1. B2 PtSc (110) surface (Pm-3m), 9.2 Å thick film: HSE06 computed band-gap energy 0.00 eV [lab value: bulk PtSc (CsCl type, Pm-3m): band gap = 0 eV (a metal, no gap)]
2. hexagonal NiPdCo4 (P-6m2): HSE06 computed band-gap energy 0.00 eV
3. rhombohedral Cu2MgBa (11-20) surface (R-3m), 9.0 Å thick film: r²SCAN+SOC computed band-gap energy 0.00 eV
4. tetragonal Pd2La2Te (100) surface (P4/mbm), 3.9 Å thick film: mBEEF computed band-gap energy 0.00 eV
5. rhombohedral Ga4Ag2PdBa (10-10) surface (R-3m), 5.1 Å thick film: LDA computed band-gap energy 0.00 eV
6. AgCuAl2Se4 (I-42m), (100) surface, 5.6 Å film: HISS+SOC computed band-gap energy 1.88 eV
7. KScS2 (R-3m), (11-20) surface, 9.5 Å film: HISS computed band-gap energy 3.23 eV
8. orthorhombic CuNiSc (100) surface (Cmcm), 7.9 Å thick film: HSEsol computed band-gap energy 0.00 eV
9. orthorhombic AgNa2AsS4 (Pmn2_1): mTASK computed band-gap energy 2.80 eV
10. trigonal Bi2Y3S (10-10) surface (P-3m1), 14.6 Å thick film: HSE06 computed band-gap energy 0.00 eV
11. monoclinic SbS2 (C2/m), atomically thin sheet, number of layers: 2: HISS computed band-gap energy 2.25 eV
12. AuRhFe2, thin film exposing the (100) face, film thickness ca. 8 Å, Miller indices {110} in the underlying tetragonal lattice, Ag substitution at the outermost Au positions: vdW-DF-C09 computed band-gap energy 0.00 eV
13. tetragonal Cu4Au (110) surface (I4/mmm), 3.8 Å thick film: r2SCAN computed band-gap energy 0.00 eV
14. PtIr2Fe, thin film exposing the (100) face, approximately 8 Å thick, with Co on the outermost Fe sites: r2SCAN computed band-gap energy 0.00 eV
15. trigonal AuPtCuCa6 (P312): r²SCAN+rVV10 computed band-gap energy 0.00 eV
16. monoclinic BiSrO2Br (110) surface (P2_1/m), 10.8 Å thick film: PBEsol computed band-gap energy 3.15 eV
17. Sr2Ag, (101) film, about 10 Å thick, with La for the outermost Sr: SOGGA computed band-gap energy 0.00 eV
18. orthorhombic TlLi2Cl3 (Immm): HISS computed band-gap energy 5.03 eV
19. trigonal Ge2Te3 (P-31m), atomically thin sheet, number of layers: 4: HSE06 computed band-gap energy 0.00 eV
20. cubic AgPd2Sb (110) surface (Fm-3m), 11.4 Å thick film: r2SCAN computed band-gap energy 0.00 eV
21. RbK2Br3 (P-3m1): HSE06 computed band-gap energy 5.54 eV
22. tetragonal SnInCuSe4 (I-4): HSE06 computed band-gap energy 1.41 eV [lab value: SnInCuSe4 (tetragonal): band gap = 0.71 eV]
23. CoMoGe, thin film exposing the (001) face, around 14 Å in thickness, indices relative to the ordered structure's axes, outermost Mo exchanged for Ta: r2SCAN (remark: doubtful) computed band-gap energy 0.00 eV
24. monoclinic Ni2Rh3InCo10 (Pm): r2SCAN computed band-gap energy 0.00 eV
25. trigonal Y2SSeH2 (11-20) surface (P-3m1), 9.4 Å thick film: SG4 computed band-gap energy 1.88 eV
26. triclinic SbP (P-1), atomically thin sheet, 1L nanosheet: r2SCAN computed band-gap energy 0.00 eV
27. monoclinic PtSeTe (010) surface (P2_1/m), 3.9 Å thick film: AM05 computed band-gap energy 0.00 eV
28. trigonal Pt2YBaP2 (P-3m1): HSE06 computed band-gap energy 0.00 eV
29. hexagonal CuSrGe (P-6m2): PBEsol computed band-gap energy 0.00 eV
30. SnNi, thin film exposing the (11-20) face, approximately 14 Å thick, with Ge on the outermost Sn sites: LDA computed band-gap energy 0.00 eV
31. NaMnCl3 (R-3), (10-11) surface, 10.8 Å film: HSE03 computed band-gap energy 4.63 eV
32. orthorhombic Sn2Ni3Sb (100) surface (Cmcm), 17.7 Å thick film: HISS computed band-gap energy 0.00 eV